First-principles data

crystal & space group & case & theory & remark & electron effective mass m* [m_0] \\
\hline
Ta$_2$ZrHgO$_8$ & Cm & - & DFT (PBE) & - & 0.78 \\
ZrSSe & - & nanosheet, under an in-plane biaxial strain of +3% & DFT (LDA) & - & 0.50 \\
ZrCaO$_2$Se & P4/mmm & - & DFT (PBE) & - & 0.45 \\
GeHf$_5$N$_8$ & Pm & - & vdW-DF2 & doubtful & 0.43 \\
WSe$_2$ & P6$_3$/mmc & with the lattice vectors of WS$_2$ & PBE+D3(BJ) & - & 0.32 \\
SnCSi$_2$O$_8$ & C2 & +1.5% (010) biaxial strain & PBE+D3(BJ) & - & 0.70 \\
Ge$_2$TiZrO$_6$ & P4/mmm & - & DFT (PBEsol) & - & 0.28 \\
Al$_2$Ga$_3$InAs$_6$ & P3m1 & - & DFT (r2SCAN) & - & 0.09 \\
ZrLi$_2$F$_6$ & P$\bar{3}$1m & +1% biaxial strain parallel to (0001), zero out-of-plane strain & SCAN & doubtful & 4.57 \\
HgZnSiS4 & I-4 & - & DFT (PBE) & - & 0.23 \\
cubic K$_2$TeBr$_6$ & Fm$\bar{3}$m & - & GLLB-SC & - & 0.44 \\
TaCo$_3$Li$_2$O$_8$ & R$\bar{3}$m & - & PW91 & - & 1.27 \\
InGa3Al2N6 & R3 & -1.5% biaxial strain in the (0001) plane & DFT (PBEsol) & - & 0.20 \\
MgHgS2 & R3m & - & vdW-DF-cx & - & 0.11 \\
Ti$_4$LaCa$_2$LiO$_{12}$ & I4/mmm & - & DFT (LDA) & doubtful & 0.55 \\
Ge$_2$Si$_3$ & R$\bar{3}$m & - & r²SCAN+SOC & - & 0.26 \\
InCu$_2$ScO$_4$ & C2/m & -3% biaxial strain parallel to (001), zero out-of-plane strain & DFT (LDA) & - & 0.50 \\
SnTiPb$_2$O$_6$ & Pmm2 & +1% (010) biaxial strain & DFT (PBE) & - & 0.64 \\
GeSiS$_2$Se$_2$ & C2 & +1% uniaxial deformation along [001] & PW91 & - & 0.52 \\
PtTiRb$_4$Br$_{12}$ & P$\bar{3}$m1 & - & DFT (PBEsol) & - & 0.76 \\
Zn$_4$SiGe$_3$N$_8$ & P1 & +2.4% uniaxial deformation along [010] & DFT (r2SCAN) & - & 0.23 \\
Cs3SbAsBr9 & P3m1 & on the lattice of Cs3SbAsI9 & PBE+D3(BJ) & - & 0.59 \\
TiZr$_2$HfO$_8$ & Pm & +0.5% uniaxial deformation along [001] & DFT (PBEsol) & - & 1.16 \\
AgK$_5$Te$_3$ & P$\bar{6}$2m & - & DFT (PBEsol) & - & 0.24 \\
NbLiS$_3$ & R3c & - & DFT (PBE) & doubtful: the result may have an error that comes from the set-up or the analysis & 0.63 \\
AlGaSc$_2$O$_6$ & P$\bar{6}$m2 & - & DFT (PBEsol) & - & 0.54 \\
Ge$_2$CO$_6$ & C222 & - & DFT (PBEsol) & - & 0.48 \\
Al$_4$PAs$_3$ & Cm & -0.75% (001) biaxial strain & GLLB-SC & - & 0.35 \\
Pb$_8$S$_3$Se$_5$ & Pm & -0.8% (001) biaxial strain & rev-vdW-DF2 & doubtful: the gap is so narrow that the bands may be inverted & 0.13 \\
ZnCaAsI & Pmm2 & - & DFT (PBEsol) & - & 0.22 \\
SD-Li$_2$PNO$_2$ & - & - & DFT (PBE) & - & 0.59 \\
LuAlZrO5 & Amm2 & at 6 GPa & DFT (LDA) & - & 0.65 \\